DFT results

Q: What does ωB97M-V without VV10//ωB97X-D3(BJ) give for gaseous IrOCl3 (name: trichlorooxoiridium)?
A: The μ is 0.55 D.

Task: estimate the PBE0-D3(BJ) result for gaseous Ti(NH2)4.
Answer: electric dipole moment 0.01 D, HOMO energy level -6.88 eV, calculated frontier orbital energy gap 6.18 eV, ZPE 259.7 kJ mol⁻¹, standard entropy S° at 298 K 388 J/(mol K) and harmonic IR peak position of the most intense band 721 cm-1

Task: estimate the ωB97M-V without VV10//ωB97X-D3(BJ) result for gaseous TaCl3(NMe2) (name: trichloro(dimethylamido)tantalum).
Answer: μ 3.77 D

Task: estimate the ωB97M-V without VV10//ωB97X-D3(BJ) result for gaseous IrMe(CO)3 (name: tricarbonyl(methyl)iridium).
Answer: μ 0.16 D

Task: estimate the rev-vdW-DF2 result for gaseous Ga(iPr-guan)(NMe2)2 (from the crystal with space group P21/c, 4 formula units per primitive cell).
Answer: dipole moment μ 5.17 D and average Ga–N bond length 1.937 Å

Task: estimate the ωB97X-D3(BJ) result for gaseous GeH3CH3.
Answer: dipole moment μ 0.73 D

Task: estimate the ωB97X-D3(BJ) result for gaseous Pt(C2H5)Cl(CO)2.
Answer: dipole moment μ 3.78 D

Task: estimate the scalar-relativistic r2SCAN result for a free pair of neutral hafnium and gold atoms (lowest state found, a positive value means Au is the positive end of the dipole).
Answer: permanent dipole moment (PDM) at R = 1.6 Å -2.24 D, permanent dipole moment (PDM) at R = 1.8 Å 0.92 D, permanent dipole moment (PDM) at R = 2 Å 0.58 D and permanent dipole moment (PDM) at R = 2.2 Å 0.17 D